First-principles data

With r²SCAN, we obtain for rhombohedral La₃BiO₆ [R-3] a modulus of elasticity in shear of 41 GPa and an elastic modulus (E) of 110 GPa.

With r²SCAN, we obtain for rhombohedral Cd₅SeS₄ [R3m] a modulus of elasticity in shear of 17 GPa and an elastic modulus (E) of 46 GPa.

Calculations on tetragonal NiGeTeO₆ [P4₂nm] with r2SCAN+U yield a modulus of elasticity in shear of 113 GPa and an elastic modulus (E) of 287 GPa.

With r2SCAN+rVV10, we obtain for ZrGeSb [P4/nmm] a modulus of elasticity in shear of 82 GPa and an elastic modulus (E) of 197 GPa.

With r²SCAN, we obtain for CaPdCu4 [Cmmm] a modulus of elasticity in shear of 50 GPa and an elastic modulus (E) of 131 GPa.

With r²SCAN, we obtain for L12 Fe3Ga [Pm-3m] a modulus of elasticity in shear of 60 GPa and an elastic modulus (E) of 161 GPa.

With r²SCAN, we obtain for cubic HfPtZn₂ [F-43m] a modulus of elasticity in shear of 24 GPa and an elastic modulus (E) of 67 GPa.

Calculations on cubic niobium iron antimonide [F-43m] with r²SCAN yield a modulus of elasticity in shear of 89 GPa and an elastic modulus (E) of 229 GPa.